First-principles data

Calculations on a (0001) slab of rhombohedral ordered W₀.₆Mo₀.₄ [#166] (13.6 Å film) with WC yield a N(E) within ~0.2 eV of EF of 0.629 states/eV per atom. With optPBE-vdW, we obtain for a (11-20) slab of trigonal Au₅CuSn₆ [#162] (3.7 Å film) a N(E) within ~0.2 eV of EF of 0.508 states/eV per atom. With HSE06, we obtain for a (001) slab of tetragonal PdTeI [#131] (8.4 Å film) a N(E) within ~0.2 eV of EF of 0.371 states/eV per atom. Calculations on the (010) surface of Ca2AuGa [Amm2] (8.2 Å film) with PBEsol+D3 yield a N(E) within ~0.2 eV of EF of 0.868 states/eV per atom. With HSE06, we obtain for a (110) slab of tetragonal Co₂ZnAl₃ [#123] (8.1 Å film) a N(E) within ~0.2 eV of EF of 0.193 states/eV per atom, an electron spin polarization in an energy window around EF of -22.37 % and a largest atomic spin magnetic moment of 1.638 μ_B. With r²SCAN, we obtain for a (100) film of CeCu2Si2 (about 8 Å thick) a N(E) within ~0.2 eV of EF of 1.469 states/eV per atom. Calculations on a (10-10) thin film of CoSn (about 10 Å thick) with vdW-DF-C09 yield a N(E) within ~0.2 eV of EF of 1.129 states/eV per atom. Calculations on the (100) surface of LaNiSiN [P4/nmm] (9.5 Å film) with r²SCAN yield a N(E) within ~0.2 eV of EF of 0.500 states/eV per atom. Calculations on the (010) surface of Ga5Ge [Cmmm] (17.9 Å film) with LDA yield a N(E) within ~0.2 eV of EF of 0.406 states/eV per atom. Calculations on a (110) film of TiTaMnIr (about 9 Å thick, with Co for the outermost Ir) with SCAN+rVV10 (remark: doubtful) yield a N(E) within ~0.2 eV of EF of 0.614 states/eV per atom, an electron spin polarization in an energy window around EF of -47.13 % and a largest atomic spin magnetic moment of 2.551 μ_B. With MS0, we obtain for tetragonal La₅YAg₄ [#123] a N(E) within ~0.2 eV of EF of 0.951 states/eV per atom. Calculations on a (10-10) slab of hexagonal CoIn₆Bi₂ [#189] (6.9 Å film) with HSE06 (remark: doubtful) yield a N(E) within ~0.2 eV of EF of 0.489 states/eV per atom. With PBEsol, we obtain for the (001) surface of Pt2SnBi [Pmmn] (14.8 Å film) (remark: doubtful) a N(E) within ~0.2 eV of EF of 0.455 states/eV per atom. With r2SCAN+rVV10, we obtain for a (10-10) slab of trigonal CoNi₂Cu₂ [#164] (8.6 Å film) a N(E) within ~0.2 eV of EF of 0.766 states/eV per atom, an electron spin polarization in an energy window around EF of -61.23 % and a largest atomic spin magnetic moment of 2.059 μ_B. Calculations on a (110) slab of tetragonal TiRh₅Ga₄ [#123] (8.3 Å film) with PBEsol yield a N(E) within ~0.2 eV of EF of 0.510 states/eV per atom. Calculations on the (100) surface of ZrCoCu2 [I4/mmm] (3.6 Å film) with HSE06 yield a N(E) within ~0.2 eV of EF of 0.695 states/eV per atom. Calculations on a (100) slab of tetragonal W₈Ru [#139] (9.4 Å film) with PBEsol yield a N(E) within ~0.2 eV of EF of 0.936 states/eV per atom. With r²SCAN, we obtain for a (11-20) slab of rhombohedral Hf₆InN [#148] (8.4 Å film) a N(E) within ~0.2 eV of EF of 0.843 states/eV per atom. Calculations on tetragonal InSn₃ [#139] with HISS yield a N(E) within ~0.2 eV of EF of 0.430 states/eV per atom and a Fermi-surface average of vF of 13.26 10⁵ m/s. Calculations on a (101) slab of tetragonal Hf₅Fe₄Pd [#123] (12.1 Å film) with HLE17 yield a N(E) within ~0.2 eV of EF of 0.733 states/eV per atom. Calculations on the (10-11) surface of LaY4Al2 [R-3m] (13.5 Å film) with PBEsol yield a N(E) within ~0.2 eV of EF of 1.478 states/eV per atom. Calculations on a (110) slab of tetragonal ordered TiIn₀.₅Ga₀.₅ [#123] (4.1 Å film) with r2SCAN+D3(BJ) yield a N(E) within ~0.2 eV of EF of 2.086 states/eV per atom. With r2SCAN+rVV10, we obtain for a (110) slab of monoclinic PdNi₂Sn₄ [#12] (7.8 Å film) a N(E) within ~0.2 eV of EF of 0.586 states/eV per atom. With HSE06, we obtain for V2MoCr [P4/mmm] a N(E) within ~0.2 eV of EF of 0.633 states/eV per atom and a Fermi-surface average of vF of 6.217 10⁵ m/s. Calculations on Zr3PdZn2 [P4/mmm] with HSE06 yield a N(E) within ~0.2 eV of EF of 0.672 states/eV per atom. With r²SCAN, we obtain for a (101) thin film of MnFe₂Al₃ (about 8 Å thick ({310} on the underlying cubic axes), with Ga for the outermost Al) (remark: doubtful: the cell isn't fully relaxed) a N(E) within ~0.2 eV of EF of 0.568 states/eV per atom, an electron spin polarization in an energy window around EF of -39.25 % and a largest atomic spin magnetic moment of 3.559 μ_B. Calculations on a (10-10) slab of hexagonal Mg₂RhAl₃ [#194] (4.5 Å film) with HSE06 yield a N(E) within ~0.2 eV of EF of 0.421 states/eV per atom. With vdW-DF, we obtain for tetragonal RuPt₅Pd₄ [#123] a N(E) within ~0.2 eV of EF of 1.604 states/eV per atom. With r²SCAN, we obtain for a (110) slab of monoclinic Ba₃Pd₂Ge₄ [#12] (7.9 Å film) a N(E) within ~0.2 eV of EF of 0.654 states/eV per atom. Calculations on a (100) slab of tetragonal Ti₂Bi [#139] (8.1 Å film) with LDA yield a N(E) within ~0.2 eV of EF of 1.599 states/eV per atom. Calculations on the (10-10) surface of Mg3Y3PtPd2 [P-62m] (6.3 Å film) with r²SCAN yield a N(E) within ~0.2 eV of EF of 0.748 states/eV per atom. With LDA, we obtain for a (11-20) slab of rhombohedral Ba₂AuCu [#160] (6.8 Å film) a N(E) within ~0.2 eV of EF of 0.524 states/eV per atom.